DFT results

At the transition-state theory with Eckart tunneling on ωB97M-V//ωB97X-D3(BJ) level, the gas-phase ligand-exchange reaction AlH(CH3)2 + Zn(C2H5)2 → AlH(C2H5)(CH3) + Zn(C2H5)(CH3) (remark: not checked against measurements; part of the path wasn't followed, so the barrier may be higher; overstated, as the saddle lies below the reactants; another path may be far faster) shows a log10 of the rate constant in cm³ molecule⁻¹ s⁻¹ (100 °C, high-pressure limit) of -10.5, a log10 of the rate constant in cm³ molecule⁻¹ s⁻¹ (200 °C, high-pressure limit) of -11.5, a log10 of the rate constant in cm³ molecule⁻¹ s⁻¹ (300 °C, high-pressure limit) of -12.1 and a log10 of the rate constant in cm³ molecule⁻¹ s⁻¹ (400 °C, high-pressure limit) of -12.5. According to transition-state theory with Eckart tunneling on PW6B95-D3(BJ)//ωB97X-D3(BJ), the gas-phase protolysis WOCl4 + (CH3)2NNH2 → WO(CH3N(CH3)NH)Cl3 + HCl (remark: the same calculation in ωB97M-V missed its lab check on rates; overstated, as the saddle lies below the reactants) has a log10 of the rate constant in cm³ molecule⁻¹ s⁻¹ (100 °C, high-pressure limit) of -12.7, a log10 of the rate constant in cm³ molecule⁻¹ s⁻¹ (200 °C, high-pressure limit) of -13.3, a log10 of the rate constant in cm³ molecule⁻¹ s⁻¹ (300 °C, high-pressure limit) of -13.7 and a log10 of the rate constant in cm³ molecule⁻¹ s⁻¹ (400 °C, high-pressure limit) of -13.9. At the transition-state theory with Eckart tunneling on ωB97M-V//ωB97X-D3(BJ) level, the gas-phase reaction MoF6 + cyclo[NHSiH2NHSiH2] → Mo(cyclo[NSiH2NHSiH2])F5 + HF (second reactant: a molecular model of a silazane ring of two Si; surface modeled: silicon nitride) (remark: not checked against measurements; a structure keeps a stray imaginary mode) shows a log10 of the rate constant in cm³ molecule⁻¹ s⁻¹ (100 °C, high-pressure limit) of -23.4, a log10 of the rate constant in cm³ molecule⁻¹ s⁻¹ (200 °C, high-pressure limit) of -21.6, a log10 of the rate constant in cm³ molecule⁻¹ s⁻¹ (300 °C, high-pressure limit) of -20.3 and a log10 of the rate constant in cm³ molecule⁻¹ s⁻¹ (400 °C, high-pressure limit) of -19.5. According to transition-state theory with Eckart tunneling on r²SCAN-D4//ωB97X-D3(BJ), the gas-phase ligand exchange Ni(EtCp)2 + AlH3 → NiH(EtCp) + AlH2(EtCp) (remark: not checked against measurements; in ωB97M-V at 300 °C it's limited by the products' separation, so only an upper bound; overstated, as the saddle lies below the reactants) has a log10 of the rate constant in cm³ molecule⁻¹ s⁻¹ (100 °C, high-pressure limit) of -18.6, a log10 of the rate constant in cm³ molecule⁻¹ s⁻¹ (200 °C, high-pressure limit) of -16.0, a log10 of the rate constant in cm³ molecule⁻¹ s⁻¹ (300 °C, high-pressure limit) of -14.3 and a log10 of the rate constant in cm³ molecule⁻¹ s⁻¹ (400 °C, high-pressure limit) of -13.4. At the transition-state theory with Eckart tunneling on PBE0-D3(BJ)//ωB97X-D3(BJ) level, the gas-phase ligand-exchange reaction NbCl5 + Al(C2H5)3 → Nb(C2H5)Cl4 + Al(C2H5)2Cl (remark: not checked against measurements; in ωB97M-V at 300 °C it's limited by collisions, so only an upper bound; overstated, as the saddle lies below the reactants) shows a log10 of the rate constant in cm³ molecule⁻¹ s⁻¹ (100 °C, high-pressure limit) of -9.6, a log10 of the rate constant in cm³ molecule⁻¹ s⁻¹ (200 °C, high-pressure limit) of -9.6, a log10 of the rate constant in cm³ molecule⁻¹ s⁻¹ (300 °C, high-pressure limit) of -9.9 and a log10 of the rate constant in cm³ molecule⁻¹ s⁻¹ (400 °C, high-pressure limit) of -10.5. According to transition-state theory with Eckart tunneling on ωB97M-V//ωB97X-D3(BJ), the homogeneous gas reaction RhCl3 + CH3 → RhCl2 + CH3Cl (abstraction route) (remark: not checked against measurements; in ωB97M-V at 300 °C it's limited by collisions, so only an upper bound; a ground state's spin is unsure; needs a change of spin, so may be far slower; overstated, as the saddle lies below the reactants) has a log10 of the rate constant in cm³ molecule⁻¹ s⁻¹ (100 °C, doublet path, high-pressure limit) of -9.2, a log10 of the rate constant in cm³ molecule⁻¹ s⁻¹ (200 °C, doublet path, high-pressure limit) of -9.2, a log10 of the rate constant in cm³ molecule⁻¹ s⁻¹ (300 °C, doublet path, high-pressure limit) of -9.1 and a log10 of the rate constant in cm³ molecule⁻¹ s⁻¹ (400 °C, doublet path, high-pressure limit) of -9.1. At the transition-state theory with Eckart tunneling on PW6B95-D3(BJ)//ωB97X-D3(BJ) level, the metathesis reaction HfI4(g) + SiH3N(CH3)2(g) → Hf(N(CH3)2)I3(g) + SiH3I(g) (remark: not checked against measurements) shows a log10 of the rate constant in cm³ molecule⁻¹ s⁻¹ (100 °C, high-pressure limit) of -19.7, a log10 of the rate constant in cm³ molecule⁻¹ s⁻¹ (200 °C, high-pressure limit) of -18.8, a log10 of the rate constant in cm³ molecule⁻¹ s⁻¹ (300 °C, high-pressure limit) of -18.2 and a log10 of the rate constant in cm³ molecule⁻¹ s⁻¹ (400 °C, high-pressure limit) of -17.8. According to transition-state theory with Eckart tunneling on r²SCAN-D4//ωB97X-D3(BJ), the reaction of ZnCl2 with SiHCl3 to form Zn(SiCl3)Cl and HCl in the gas phase (remark: not checked against measurements) has a log10 of the rate constant in cm³ molecule⁻¹ s⁻¹ (100 °C, high-pressure limit) of -37.8, a log10 of the rate constant in cm³ molecule⁻¹ s⁻¹ (200 °C, high-pressure limit) of -32.5, a log10 of the rate constant in cm³ molecule⁻¹ s⁻¹ (300 °C, high-pressure limit) of -29.0 and a log10 of the rate constant in cm³ molecule⁻¹ s⁻¹ (400 °C, high-pressure limit) of -26.6. At the transition-state theory with Eckart tunneling on PBE0-D3(BJ)//ωB97X-D3(BJ) level, the gas-phase reaction WCl5 + Si(OCH3)(OSiH3)3 → W(OSi(OSiH3)3)Cl4 + CH3Cl (second reactant: a molecular model of a methoxy group; surface modeled: silica) (remark: not checked against measurements; strong spin-orbit coupling is left out) shows a log10 of the rate constant in cm³ molecule⁻¹ s⁻¹ (100 °C, high-pressure limit) of -27.1, a log10 of the rate constant in cm³ molecule⁻¹ s⁻¹ (200 °C, high-pressure limit) of -24.7, a log10 of the rate constant in cm³ molecule⁻¹ s⁻¹ (300 °C, high-pressure limit) of -23.1 and a log10 of the rate constant in cm³ molecule⁻¹ s⁻¹ (400 °C, high-pressure limit) of -22.0. At the transition-state theory with Eckart tunneling on ωB97M-V//ωB97X-D3(BJ) level, the gas-phase abstraction WH2Cp2 + NH2 → WHCp2 + NH3 (remark: not checked against measurements; overstated, as the saddle lies below the reactants; strong spin-orbit coupling is left out) shows a log10 of the rate constant in cm³ molecule⁻¹ s⁻¹ (100 °C, high-pressure limit) of -11.8, a log10 of the rate constant in cm³ molecule⁻¹ s⁻¹ (200 °C, high-pressure limit) of -11.9, a log10 of the rate constant in cm³ molecule⁻¹ s⁻¹ (300 °C, high-pressure limit) of -11.9 and a log10 of the rate constant in cm³ molecule⁻¹ s⁻¹ (400 °C, high-pressure limit) of -11.9. At the transition-state theory with Eckart tunneling on r²SCAN-D4//ωB97X-D3(BJ) level, the gas-phase proton-transfer reaction SiHCl3 + (CH3)3CNH2 → SiCl3NHC(CH3)3 + H2 (remark: the same calculation in ωB97M-V missed its lab check on rates) shows a log10 of the rate constant in cm³ molecule⁻¹ s⁻¹ (100 °C, high-pressure limit) of -32.4, a log10 of the rate constant in cm³ molecule⁻¹ s⁻¹ (200 °C, high-pressure limit) of -29.0, a log10 of the rate constant in cm³ molecule⁻¹ s⁻¹ (300 °C, high-pressure limit) of -26.7 and a log10 of the rate constant in cm³ molecule⁻¹ s⁻¹ (400 °C, high-pressure limit) of -25.0. At the transition-state theory with Eckart tunneling on CCSD(T)//ωB97X-D3(BJ) level, the gas-phase proton-transfer reaction InF3 + HCOOH → In(HCOO)F2 + HF (remark: the same calculation in ωB97M-V missed its lab check on rates; in ωB97M-V at 300 °C it's limited by collisions, so only an upper bound; overstated, as the saddle lies below the reactants; its basis overbinds saddles with such heavy atoms, so the barrier is probably too low) shows a log10 of the rate constant in cm³ molecule⁻¹ s⁻¹ (100 °C, high-pressure limit) of -9.4, a log10 of the rate constant in cm³ molecule⁻¹ s⁻¹ (200 °C, high-pressure limit) of -9.4, a log10 of the rate constant in cm³ molecule⁻¹ s⁻¹ (300 °C, high-pressure limit) of -9.3 and a log10 of the rate constant in cm³ molecule⁻¹ s⁻¹ (400 °C, high-pressure limit) of -9.3. According to transition-state theory with Eckart tunneling on ωB97M-V//ωB97X-D3(BJ), the oxidative addition W(CO)5(g) + CH3OH(g) → WH(CH3O)(CO)5(g) (remark: this method missed its lab check on rates; may be far slower at low pressure) has a log10 of the rate constant in cm³ molecule⁻¹ s⁻¹ (100 °C, high-pressure limit) of -23.3, a log10 of the rate constant in cm³ molecule⁻¹ s⁻¹ (200 °C, high-pressure limit) of -21.3, a log10 of the rate constant in cm³ molecule⁻¹ s⁻¹ (300 °C, high-pressure limit) of -20.0 and a log10 of the rate constant in cm³ molecule⁻¹ s⁻¹ (400 °C, high-pressure limit) of -19.0. According to transition-state theory with Eckart tunneling on r²SCAN-D4//ωB97X-D3(BJ), the gas-phase silylation Ru(Me-amd)2(CO)2 + SiH4 → Ru(Me-amd)(SiH3)(CO)2 + HMe-amd (HMe-amd: N,N'-dimethylacetamidine, Me-amd: N,N'-dimethylacetamidinate) (remark: not checked against measurements) has a log10 of the rate constant in cm³ molecule⁻¹ s⁻¹ (100 °C, high-pressure limit) of -22.6, a log10 of the rate constant in cm³ molecule⁻¹ s⁻¹ (200 °C, high-pressure limit) of -20.8, a log10 of the rate constant in cm³ molecule⁻¹ s⁻¹ (300 °C, high-pressure limit) of -19.6 and a log10 of the rate constant in cm³ molecule⁻¹ s⁻¹ (400 °C, high-pressure limit) of -18.7. According to transition-state theory with Eckart tunneling on PW6B95-D3(BJ)//ωB97X-D3(BJ), the gas-phase reaction between MoCl5 and atomic H yielding MoCl4 and HCl by abstraction (remark: not checked against measurements) has a log10 of the rate constant in cm³ molecule⁻¹ s⁻¹ (100 °C, high-pressure limit) of -10.1, a log10 of the rate constant in cm³ molecule⁻¹ s⁻¹ (200 °C, high-pressure limit) of -10.1, a log10 of the rate constant in cm³ molecule⁻¹ s⁻¹ (300 °C, high-pressure limit) of -10.1 and a log10 of the rate constant in cm³ molecule⁻¹ s⁻¹ (400 °C, high-pressure limit) of -10.1. At the transition-state theory with Eckart tunneling on PBE0-D3(BJ)//ωB97X-D3(BJ) level, the gas-phase ligand-exchange reaction MoO2Cl2 + Al(CH3)3 → MoO2(CH3)Cl + Al(CH3)2Cl (remark: not checked against measurements; overstated, as the saddle lies below the reactants) shows a log10 of the rate constant in cm³ molecule⁻¹ s⁻¹ (100 °C, high-pressure limit) of -10.5, a log10 of the rate constant in cm³ molecule⁻¹ s⁻¹ (200 °C, high-pressure limit) of -11.5, a log10 of the rate constant in cm³ molecule⁻¹ s⁻¹ (300 °C, high-pressure limit) of -12.0 and a log10 of the rate constant in cm³ molecule⁻¹ s⁻¹ (400 °C, high-pressure limit) of -12.4. According to transition-state theory with Eckart tunneling on PW6B95-D3(BJ)//ωB97X-D3(BJ), the gas-phase abstraction Ru(EtCp)(dmpd) + H → Ru(cyclo[C(CH2CH2)CHCHCHCH])(dmpd) + H2 (dmpd: 2,4-dimethylpentadienyl) (remark: not checked against measurements) has a log10 of the rate constant in cm³ molecule⁻¹ s⁻¹ (100 °C, high-pressure limit) of -15.4, a log10 of the rate constant in cm³ molecule⁻¹ s⁻¹ (200 °C, high-pressure limit) of -14.4, a log10 of the rate constant in cm³ molecule⁻¹ s⁻¹ (300 °C, high-pressure limit) of -13.7 and a log10 of the rate constant in cm³ molecule⁻¹ s⁻¹ (400 °C, high-pressure limit) of -13.2. At the transition-state theory with Eckart tunneling on CCSD(T)//ωB97X-D3(BJ) level, the gas-phase ligand-exchange reaction MoOCl4 + SiH2Cl2 → MoH(O)Cl3 + SiHCl3 (remark: not checked against measurements; its basis overbinds saddles with such heavy atoms, so the barrier is probably too low) shows a log10 of the rate constant in cm³ molecule⁻¹ s⁻¹ (100 °C, high-pressure limit) of -24.9, a log10 of the rate constant in cm³ molecule⁻¹ s⁻¹ (200 °C, high-pressure limit) of -22.9, a log10 of the rate constant in cm³ molecule⁻¹ s⁻¹ (300 °C, high-pressure limit) of -21.5 and a log10 of the rate constant in cm³ molecule⁻¹ s⁻¹ (400 °C, high-pressure limit) of -20.5. According to transition-state theory with Eckart tunneling on PW6B95-D3(BJ)//ωB97X-D3(BJ), the gas-phase reaction Ru(C2H5)Cp(CO)2 + cyclo[NHSiH2NHSiH2] → Ru(cyclo[NSiH2NHSiH2])Cp(CO)2 + C2H6 (second reactant: a molecular model of a silazane ring of two Si; surface modeled: silicon nitride) (remark: not checked against measurements; a structure keeps a stray imaginary mode) has a log10 of the rate constant in cm³ molecule⁻¹ s⁻¹ (100 °C, high-pressure limit) of -45.2, a log10 of the rate constant in cm³ molecule⁻¹ s⁻¹ (200 °C, high-pressure limit) of -38.9, a log10 of the rate constant in cm³ molecule⁻¹ s⁻¹ (300 °C, high-pressure limit) of -34.8 and a log10 of the rate constant in cm³ molecule⁻¹ s⁻¹ (400 °C, high-pressure limit) of -31.8. According to transition-state theory with Eckart tunneling on PBE0-D3(BJ)//ωB97X-D3(BJ), the gas-phase silylation WH2Cp2 + SiH4 → WH(SiH3)Cp2 + H2 (remark: not checked against measurements) has a log10 of the rate constant in cm³ molecule⁻¹ s⁻¹ (100 °C, high-pressure limit) of -39.5, a log10 of the rate constant in cm³ molecule⁻¹ s⁻¹ (200 °C, high-pressure limit) of -34.1, a log10 of the rate constant in cm³ molecule⁻¹ s⁻¹ (300 °C, high-pressure limit) of -30.6 and a log10 of the rate constant in cm³ molecule⁻¹ s⁻¹ (400 °C, high-pressure limit) of -28.0. According to transition-state theory with Eckart tunneling on PBE0-D3(BJ)//ωB97X-D3(BJ), the gas-phase addition MoO2Br2 + H2 → MoH(O)(OH)Br2 (remark: not checked against measurements; may be far slower at low pressure) has a log10 of the rate constant in cm³ molecule⁻¹ s⁻¹ (100 °C, high-pressure limit) of -33.6, a log10 of the rate constant in cm³ molecule⁻¹ s⁻¹ (200 °C, high-pressure limit) of -29.3, a log10 of the rate constant in cm³ molecule⁻¹ s⁻¹ (300 °C, high-pressure limit) of -26.3 and a log10 of the rate constant in cm³ molecule⁻¹ s⁻¹ (400 °C, high-pressure limit) of -24.2. At the transition-state theory with Eckart tunneling on ωB97M-V//ωB97X-D3(BJ) level, the gas-phase abstraction Ir(EtCp)(chd) + OH → Ir(cyclo[C(CHCH3)CHCHCHCH])(chd) + H2O (chd: 1,3-cyclohexadiene) (remark: not checked against measurements; overstated, as the saddle lies below the reactants) shows a log10 of the rate constant in cm³ molecule⁻¹ s⁻¹ (100 °C, high-pressure limit) of -11.9, a log10 of the rate constant in cm³ molecule⁻¹ s⁻¹ (200 °C, high-pressure limit) of -12.2, a log10 of the rate constant in cm³ molecule⁻¹ s⁻¹ (300 °C, high-pressure limit) of -12.3 and a log10 of the rate constant in cm³ molecule⁻¹ s⁻¹ (400 °C, high-pressure limit) of -12.4. At the transition-state theory with Eckart tunneling on r²SCAN-D4//ωB97X-D3(BJ) level, the gas-phase reaction TiCl4 + cyclo[CH2SiH2CH2SiH2] → Ti(CH2SiH2CH2SiH2Cl)Cl3 (second reactant: a molecular model of a carbosilane ring of two Si; surface modeled: a low-k organosilicate) (remark: not checked against measurements; another of the model's groups binds in the highest saddle, which may lie too low) shows a log10 of the rate constant in cm³ molecule⁻¹ s⁻¹ (100 °C, high-pressure limit) of -33.1, a log10 of the rate constant in cm³ molecule⁻¹ s⁻¹ (200 °C, high-pressure limit) of -29.2, a log10 of the rate constant in cm³ molecule⁻¹ s⁻¹ (300 °C, high-pressure limit) of -26.7 and a log10 of the rate constant in cm³ molecule⁻¹ s⁻¹ (400 °C, high-pressure limit) of -24.8. According to transition-state theory with Eckart tunneling on ωB97M-V//ωB97X-D3(BJ), the gas-phase reaction Si(CH3)3(N(CH3)2) + Si(OH)2(OSiH3)2 → Si(CH3)3(OSi(OH)(OSiH3)2) + HN(CH3)2 (second reactant: a molecular model of a geminal silanol; surface modeled: silica) (remark: not checked against measurements) has a log10 of the rate constant in cm³ molecule⁻¹ s⁻¹ (100 °C, high-pressure limit) of -21.2, a log10 of the rate constant in cm³ molecule⁻¹ s⁻¹ (200 °C, high-pressure limit) of -20.5, a log10 of the rate constant in cm³ molecule⁻¹ s⁻¹ (300 °C, high-pressure limit) of -20.0 and a log10 of the rate constant in cm³ molecule⁻¹ s⁻¹ (400 °C, high-pressure limit) of -19.7. According to transition-state theory with Eckart tunneling on ωB97M-V//ωB97X-D3(BJ), the gas-phase reaction HfCpCl3 + SiH3NHSiH3 → Hf(N(SiH3)2)Cl3 + CpH (second reactant: a molecular model of an imide bridge; surface modeled: silicon nitride) (remark: not checked against measurements; another of the model's groups binds in the highest saddle, which may lie too low) has a log10 of the rate constant in cm³ molecule⁻¹ s⁻¹ (100 °C, high-pressure limit) of -33.8, a log10 of the rate constant in cm³ molecule⁻¹ s⁻¹ (200 °C, high-pressure limit) of -30.2, a log10 of the rate constant in cm³ molecule⁻¹ s⁻¹ (300 °C, high-pressure limit) of -27.8 and a log10 of the rate constant in cm³ molecule⁻¹ s⁻¹ (400 °C, high-pressure limit) of -26.1. At the transition-state theory with Eckart tunneling on ωB97M-V//ωB97X-D3(BJ) level, the gas-phase reaction between SiH(CH3)3 and atomic H yielding SiH(CH2)(CH3)2 and H2 by abstraction shows a log10 of the rate constant in cm³ molecule⁻¹ s⁻¹ (100 °C, high-pressure limit) of -15.5, a log10 of the rate constant in cm³ molecule⁻¹ s⁻¹ (200 °C, high-pressure limit) of -14.5, a log10 of the rate constant in cm³ molecule⁻¹ s⁻¹ (300 °C, high-pressure limit) of -13.8 and a log10 of the rate constant in cm³ molecule⁻¹ s⁻¹ (400 °C, high-pressure limit) of -13.3. According to transition-state theory with Eckart tunneling on ωB97M-V//ωB97X-D3(BJ), the gas-phase reaction HfCl4 + SiF(OSiH3)3 → HfCl3F + SiCl(OSiH3)3 (second reactant: a molecular model of a fluoride; surface modeled: silica) (remark: not checked against measurements; another of the model's groups binds in the highest saddle, which may lie too low) has a log10 of the rate constant in cm³ molecule⁻¹ s⁻¹ (100 °C, high-pressure limit) of -22.0, a log10 of the rate constant in cm³ molecule⁻¹ s⁻¹ (200 °C, high-pressure limit) of -20.8, a log10 of the rate constant in cm³ molecule⁻¹ s⁻¹ (300 °C, high-pressure limit) of -20.0 and a log10 of the rate constant in cm³ molecule⁻¹ s⁻¹ (400 °C, high-pressure limit) of -19.3. According to transition-state theory with Eckart tunneling on ωB97M-V//ωB97X-D3(BJ), the gas-phase abstraction SiHCl3 + SiCl3 → SiHCl2 + SiCl4 has a log10 of the rate constant in cm³ molecule⁻¹ s⁻¹ (100 °C, high-pressure limit) of -24.4, a log10 of the rate constant in cm³ molecule⁻¹ s⁻¹ (200 °C, high-pressure limit) of -22.2, a log10 of the rate constant in cm³ molecule⁻¹ s⁻¹ (300 °C, high-pressure limit) of -20.8 and a log10 of the rate constant in cm³ molecule⁻¹ s⁻¹ (400 °C, high-pressure limit) of -19.7. According to transition-state theory with Eckart tunneling on PW6B95-D3(BJ)//ωB97X-D3(BJ), the gas-phase ligand-exchange reaction InF3 + BH3 → InHF2 + BH2F (remark: not checked against measurements; in ωB97M-V at 300 °C it's limited by collisions, so only an upper bound; overstated, as the saddle lies below the reactants) has a log10 of the rate constant in cm³ molecule⁻¹ s⁻¹ (100 °C, high-pressure limit) of -9.2, a log10 of the rate constant in cm³ molecule⁻¹ s⁻¹ (200 °C, high-pressure limit) of -9.2, a log10 of the rate constant in cm³ molecule⁻¹ s⁻¹ (300 °C, high-pressure limit) of -9.1 and a log10 of the rate constant in cm³ molecule⁻¹ s⁻¹ (400 °C, high-pressure limit) of -9.1. At the transition-state theory with Eckart tunneling on ωB97M-V//ωB97X-D3(BJ) level, the gas-phase ligand exchange MoH2Cp2 + AlI3 → MoHCp2I + AlHI2 (remark: not checked against measurements; the pair may be trapped as a complex) shows a log10 of the rate constant in cm³ molecule⁻¹ s⁻¹ (100 °C, high-pressure limit) of -18.8, a log10 of the rate constant in cm³ molecule⁻¹ s⁻¹ (200 °C, high-pressure limit) of -18.2, a log10 of the rate constant in cm³ molecule⁻¹ s⁻¹ (300 °C, high-pressure limit) of -17.9 and a log10 of the rate constant in cm³ molecule⁻¹ s⁻¹ (400 °C, high-pressure limit) of -17.6. At the transition-state theory with Eckart tunneling on PW6B95-D3(BJ)//ωB97X-D3(BJ) level, the gas-phase proton-transfer reaction Rh(CH2CHCH2)(CO)2 + CH3OH → Rh(CH3O)(CO)2 + CH3CHCH2 (remark: the same calculation in ωB97M-V missed its lab check on rates) shows a log10 of the rate constant in cm³ molecule⁻¹ s⁻¹ (100 °C, high-pressure limit) of -23.6, a log10 of the rate constant in cm³ molecule⁻¹ s⁻¹ (200 °C, high-pressure limit) of -21.7, a log10 of the rate constant in cm³ molecule⁻¹ s⁻¹ (300 °C, high-pressure limit) of -20.4 and a log10 of the rate constant in cm³ molecule⁻¹ s⁻¹ (400 °C, high-pressure limit) of -19.4. At the transition-state theory with Eckart tunneling on ωB97M-V//ωB97X-D3(BJ) level, the gas-phase silylation Cu(P(CH3)3)Cp + SiH4 → Cu(P(CH3)3)(SiH3) + CpH (remark: not checked against measurements) shows a log10 of the rate constant in cm³ molecule⁻¹ s⁻¹ (100 °C, high-pressure limit) of -30.8, a log10 of the rate constant in cm³ molecule⁻¹ s⁻¹ (200 °C, high-pressure limit) of -27.2, a log10 of the rate constant in cm³ molecule⁻¹ s⁻¹ (300 °C, high-pressure limit) of -24.8 and a log10 of the rate constant in cm³ molecule⁻¹ s⁻¹ (400 °C, high-pressure limit) of -23.0.